First-principles data

Crystal & Space group & Case & Functional & Remark & Result \\
\hline
VCr2MnAl & No. 160 & - & DFT-HSE06 & - & calculated bandgap 0.5 eV \\
Sc3MgO & No. 221 & - & DFT-r2SCAN & - & magnetic moment 0.0 μB per atom \\
Li2Mg3Be12SiN12 & No. 162 & - & DFT-HSE06 & - & E_f -1.1 eV per atom \\
LiTaO2 & No. 160 & temperature: 300, grain: 20 & DFT-HSE06 & - & phonon thermal conductivity in the direction of highest conductivity at 300 K from HSE06 Boltzmann transport calculations 29.75 W/(m K); isotopically pure mean κ_L at 300 K (HSE06, BTE) 21.89 W/(m K); 4ph share of the total scattering rate of heat-carrying phonons at 300 K (HSE06 phonon BTE) 18.6 %; HSE06 BTE mean free path Λ_50 at 50% thermal conductivity accumulation at 300 K 37.2 nm; lattice thermal conductivity along the a axis at 300 K from the Boltzmann transport equation with HSE06 29.75 W/(m K); κ_ph,b (300 K, HSE06 BTE) 29.75 W/(m K) \\
La2SnSe & No. 123 & - & r2SCAN+rVV10 & - & calculated bandgap 0.0 eV \\
ordered Cs0.5Rb0.5Bi & No. 19 & - & DFT-r2SCAN & - & magnetic moment 0.0 μB per atom \\
Rb2UWSb2O12 & Pmc21 & temperature: 300 & DFT-r2SCAN & - & κ_L along the highest-κ direction at 300 K (r2SCAN, BTE) 1.21 W/(m K); isotopically pure average lattice thermal conductivity at 300 K (r2SCAN, BTE) 1.12 W/(m K); r2SCAN BTE 4ph share of heat-carrying phonon scattering at T = 300 K 11.0 %; Λ at κ_cum/κ_L = 0.5 (r2SCAN phonon BTE, 300 K) 1.6 nm; lattice contribution to the thermal conductivity along a at 300 K (Boltzmann transport, r2SCAN functional) 1.21 W/(m K); lattice contribution to the thermal conductivity along b at 300 K (Boltzmann transport, r2SCAN meta-GGA) 1.07 W/(m K) \\
CsKI2 & P4/mmm & - & DFT-HSE06 & - & calculated bandgap 4.8 eV \\
Pr3Os4Al12 & No. 194 & - & DFT-r2SCAN & 4f moments left out & largest atom-resolved magnetic moment 0.06 μB; μ_0M 0.03 T; abs((N_↑ − N_↓)/(N_↑ + N_↓)) at E_F 4 %; min(E_non-FM) − E_FM 10 meV per magnetic atom \\
Cu2ZnGeO4 & No. 10 & - & DFT-r2SCAN & - & K_0 164 GPa \\
K2NaP & No. 160 & - & DFT-HSE06 & - & calculated bandgap 1.1 eV \\
Tm5S7 & No. 12 & - & r2SCAN+rVV10 & - & transparency bandwidth above the lowest plasmon energy 0.17 eV; hyperbolic bandwidth 0.59 eV; chroma C* 9; L* value 46; redness (a*) 2; b* -8 \\